Q: What does r²SCAN give for H substituting for O (site 2 of 2) in ramsdellite TiO2 (Pnma) (1 in 16)?
A: The cell length a is 9.462 angstrom, the cell length b is 2.960 angstrom, the c-axis length is 4.926 angstrom, the mean dopant–neighbour distance over the 3 closest atoms is 2.039 angstrom and the change in cell volume per atom is 1.444 %.

Task: estimate the r²SCAN result for In6Al2P7Sb (R3m).
Answer: cell length a 4.149 angstrom and c-axis length 81.91 angstrom

Q: What does r2SCAN+D3(BJ) give for Ga5Al3TeSe7 (P3m1)?
A: The cell length a is 3.791 angstrom and the c-axis length is 32.63 angstrom.

Task: estimate the r²SCAN result for silicon on the iridium site in BaIr2 (P4_332) (1 in 16).
Answer: cell length a 6.733 angstrom, mean dopant–neighbour distance over the 3 closest atoms 2.344 angstrom and change in cell volume per atom -0.522 %

Q: What does r²SCAN give for IrCu3 (P6_3/mmc)?
A: The cell length a is 5.189 angstrom and the c-axis length is 4.204 angstrom.

Q: What does r²SCAN give for Sc5PS4 (Immm)?
A: The cell length a is 3.702 angstrom, the cell length b is 5.230 angstrom and the c-axis length is 18.50 angstrom.

Task: estimate the r²SCAN result for Rb2CdSn (Cmcm).
Answer: cell length a 11.43 angstrom, cell length b 8.734 angstrom, c-axis length 6.727 angstrom, ρ 3.977 g/cm^3, mean nearest-neighbour distance 3.331 angstrom and average distance between Cd and its 2 nearest neighbours 2.780 angstrom

Task: estimate the r²SCAN result for Ca2Pd3Ag (P63/mmc).
Answer: cell length a 5.539 angstrom and c-axis length 8.835 angstrom

Task: estimate the r²SCAN result for copper on the manganese site in CsLiMnTe2 (I-4m2) (1 in 5) (remark: not the ground state).
Answer: cell length a 4.558 angstrom, c-axis length 15.54 angstrom, mean dopant–neighbour distance over the 4 closest atoms 2.709 angstrom and change in cell volume per atom -2.458 %

Task: estimate the r²SCAN result for Na2SVO4F3 (P-1).
Answer: cell length a 6.363 angstrom, cell length b 6.419 angstrom and c-axis length 7.332 angstrom

Q: What does r²SCAN give for strontium on the ruthenium site in FeSi-type ruthenium monosilicide (P2_13) (1 in 16)?
A: The cell length a is 4.780 angstrom, the mean dopant–neighbour distance over the 13 closest atoms is 2.891 angstrom and the change in cell volume per atom is 4.574 %.

Task: estimate the GGA-PBEsol result for sulfur on the phosphorus site in Ni2PO5 (Fddd) (1 in 4).
Answer: cell length a 7.483 angstrom, cell length b 7.502 angstrom, c-axis length 11.75 angstrom, mean dopant–neighbour distance over the 4 closest atoms 1.484 angstrom and change in cell volume per atom 1.010 %

Q: What does GGA-PBEsol give for tungsten on the molybdenum site in Mo2Ru3Ni (P-6m2) (12.5% W)?
A: The cell length a is 2.724 angstrom, the c-axis length is 12.74 angstrom, the mean dopant–neighbour distance over the 12 closest atoms is 2.704 angstrom and the change in cell volume per atom is 0.234 %.

Q: What does r²SCAN give for Ni2Au3CuSn6 (P-31m)?
A: The cell length a is 7.191 angstrom, the c-axis length is 5.315 angstrom, the ρ is 10.35 g/cm^3, the mean nearest-neighbour distance is 2.642 angstrom and the minimum nearest-neighbour distance is 2.635 angstrom.

Q: What does r²SCAN give for copper on the cobalt site in B2 cobalt aluminide (Pm-3m) (1 in 16)?
A: The cell length a is 2.832 angstrom, the mean dopant–neighbour distance over the 8 closest atoms is 2.479 angstrom and the change in cell volume per atom is 0.919 %.

Q: What does r²SCAN give for selenium on the tellurium site in Pd5Ag2Te (I4mm) (1 in 4)?
A: The cell length a is 6.763 angstrom, the c-axis length is 5.771 angstrom, the mean dopant–neighbour distance over the 9 closest atoms is 2.747 angstrom and the change in cell volume per atom is -0.421 %.

Task: estimate the r2SCAN+D3(BJ) result for Hf4SnS7Se3 (P3m1).
Answer: cell length a 3.676 angstrom and c-axis length 29.98 angstrom

Task: estimate the r²SCAN result for silver on the mercury site in HgZn2S3 (P2_1) (1 in 4).
Answer: cell length a 3.851 angstrom, cell length b 6.401 angstrom, c-axis length 10.53 angstrom, mean dopant–neighbour distance over the 4 closest atoms 2.490 angstrom and change in cell volume per atom -1.110 %

Task: estimate the r²SCAN result for Pt substituting for Pd (site 2 of 2) in Pd2Al (Pnma) (1 in 16).
Answer: cell length a 5.419 angstrom, cell length b 4.086 angstrom, c-axis length 7.793 angstrom, mean dopant–neighbour distance over the 13 closest atoms 2.786 angstrom and change in cell volume per atom 0.095 %

Task: estimate the r²SCAN result for Al substituting for Mg (11-fold site) in Mg9Si5 (P63/m) (1 in 18).
Answer: cell length a 7.110 angstrom, c-axis length 12.25 angstrom, mean dopant–neighbour distance over the 11 closest atoms 3.038 angstrom and change in cell volume per atom -0.953 %

Q: What does r²SCAN give for magnesium on the bismuth site in Bi2Si3O9 (P6_3/m) (1 in 4)?
A: The cell length a is 6.683 angstrom, the c-axis length is 9.676 angstrom, the mean dopant–neighbour distance over the 3 closest atoms is 1.983 angstrom and the change in cell volume per atom is -2.991 %.

Q: What does r²SCAN give for Pd8Zn2As (Immm)?
A: The cell length a is 4.406 angstrom, the cell length b is 5.683 angstrom and the c-axis length is 13.27 angstrom.

Task: estimate the r²SCAN result for Ca2Au3Zn6 (P-62m).
Answer: cell length a 7.714 angstrom, c-axis length 4.107 angstrom, ρ 8.343 g/cm^3, mean nearest-neighbour distance 2.660 angstrom and minimum nearest-neighbour distance 2.524 angstrom

Q: What does r²SCAN give for SiSn (P2/m)?
A: The cell length a is 7.392 angstrom, the cell length b is 4.227 angstrom and the c-axis length is 10.44 angstrom.